Ba10Sn5Te14S6 in Pm by r2SCAN+rVV10 => formation energy from the elements -1.45 eV atom⁻¹
W2O2(PO4)(P2O7) in P-1 by r2SCAN+U => formation energy from the elements -2.31 eV atom⁻¹
CaNiNpO6 in C2/c, no. 15 by r2SCAN+U => formation energy from the elements -2.40 eV atom⁻¹
In4TaTi5 in P4/mmm, no. 123 by r2SCAN => formation energy from the elements -0.19 eV atom⁻¹
Nb14RuPd in Cmmm by r2SCAN => formation energy from the elements -0.10 eV atom⁻¹
Na3S6TiU2 in C2/m, no. 12 by r2SCAN => formation energy from the elements -1.69 eV atom⁻¹
C6H5N2Cl in P-1, no. 2 by r2SCAN+rVV10 => formation energy from the elements -0.04 eV atom⁻¹
AlCa2Pt2Sn3 in Cm, no. 8 by r2SCAN => formation energy from the elements -0.82 eV atom⁻¹
ZnBeTe2 in P3m1 by r2SCAN+rVV10 => formation energy from the elements -0.46 eV atom⁻¹
Ag2Au3Cu2 in Cmmm, no. 65 by r2SCAN => formation energy from the elements -0.03 eV atom⁻¹
LaMgIr in P-62m by r2SCAN => formation energy from the elements -0.65 eV atom⁻¹
Br6Cs2RbTl in P2_1/c, no. 14 by r2SCAN+rVV10 => formation energy from the elements -1.48 eV atom⁻¹
IrZr8 in I4/mmm, no. 139 by r2SCAN => formation energy from the elements -0.13 eV atom⁻¹
UCo4B4 in P42/nmc by r2SCAN => formation energy from the elements -0.34 eV atom⁻¹
KNaPtP2 in Cmcm by r2SCAN => formation energy from the elements -0.65 eV atom⁻¹
La2CS in R-3m by r2SCAN => formation energy from the elements -1.31 eV atom⁻¹
CuK2O6Pt2 in C2/m, no. 12 by r2SCAN => formation energy from the elements -1.04 eV atom⁻¹
Ce4O7Se3Si2 in I4_1/amd, no. 141 by r2SCAN => formation energy from the elements -3.09 eV atom⁻¹
In5ZnZr6 in Cmmm, no. 65 by r2SCAN => formation energy from the elements -0.40 eV atom⁻¹
HfN6Sc2Zr3 in C2/m, no. 12 by r2SCAN => formation energy from the elements -2.05 eV atom⁻¹
Br8Mg2NaRb3 in P-3m1, no. 164 by r2SCAN+rVV10 => formation energy from the elements -1.81 eV atom⁻¹
Au6SrZn in P4/mmm, no. 123 by r2SCAN => formation energy from the elements -0.34 eV atom⁻¹
BiNbO6Sr2 in Pn-3, no. 201 by r2SCAN => formation energy from the elements -2.65 eV atom⁻¹
BaIn4Pt3 in R-3m, no. 166 by r2SCAN => formation energy from the elements -0.64 eV atom⁻¹